Calculated properties

1. SnGeSi2O8 (space group C2/m): GGA-PBEsol lattice constant a 8.758 Å, b 5.760 Å, unit-cell parameter c 4.409 Å, density ρ 5.609 g/cc, average nearest-neighbor distance ⟨d<sub>NN</sub>⟩ 1.825 Å, angle β between the conventional lattice vectors a and c 91.37 °
2. Cl1 Tl1 (space group Fm-3m), shear strain of +1.5% between the [110] and [001] directions: GGA-PBE (remark: without LO-TO splitting) highest Γ-point phonon frequency 61 cm-1 [lab value: unstrained Cl1 Tl1 (Pm-3m): zone-centre TO phonon 63.7 cm⁻¹ (table mostly at 300 K)]
3. Al1 La2 Mn1 O6 (space group P4/mmm), under 4 GPa pressure: GGA-PBE (remark: doubtful: the average over energy may be far from the value at the Fermi level itself, and can even change the other way) DOS within ~0.2 eV of E<sub>F</sub> 0.179 states/eV per atom, spin polarisation near the Fermi level -35.69 %
4. rutile NbO<sub>2</sub> (space group P4<sub>2</sub>/mnm): GGA-PBEsol density ρ 5.934 g/cc, average nearest-neighbor distance ⟨d<sub>NN</sub>⟩ 2.010 Å, lattice constant a 4.925 Å, unit-cell parameter c 2.882 Å, mean Nb-site bond distance (CN = 6) 2.043 Å [lab value: density 5.9 g/cm³ (rutile type), a = 4.84, c = 2.99 Å (rutile type, powder)]